Simulation summary

reduced-density amorphous InGaZnO4 (ρ = 5.53 g cm⁻³), O atom (bonded to 2 In and 2 Ga; 3.70 Å from the defect) at interstitial H (charge -1; as H on metal; nearest metals Ga at 1.6 Å, Zn at 2.0 Å, Ga at 2.6 Å, Zn at 3.1 Å and In at 3.2 Å)
functional: r2SCAN meta-GGA
remark: such values missed their lab check; a learned potential made the glass; usually not the lowest form at this charge
quadrupole coupling C_Q of ¹⁷O: 4.15 MHz
field-gradient asymmetry η: 0.36

amorphous mixed oxide of indium, gallium and zinc in the atomic proportions 2:1:1, O atom (bonded to 2 In and 1 Zn at 1.94 to 2.14 Å), pristine structure from quench run 4
functional: HSE06 on r²SCAN geometries
remark: such values missed their lab check; a learned potential made the glass
quadrupole coupling C_Q of ¹⁷O: 5.57 MHz

amorphous indium zinc oxide with an atomic In:Zn ratio of 1:1, O atom (bonded to 4 In at 2.16 to 2.31 Å), pristine structure from quench run 3
functional: r2SCAN meta-GGA
remark: such values missed their lab check; a learned potential made the glass
quadrupole coupling C_Q of ¹⁷O: 1.57 MHz
field-gradient asymmetry η: 0.45

amorphous mixed oxide of indium, gallium and zinc in the atomic proportions 4:1:1, O atom (bonded to 3 In and 1 Zn at 1.95 to 2.24 Å), pristine structure from quench run 3
functional: LAK on r²SCAN geometries
remark: such values missed their lab check; a learned potential made the glass
quadrupole coupling C_Q of ¹⁷O: 1.71 MHz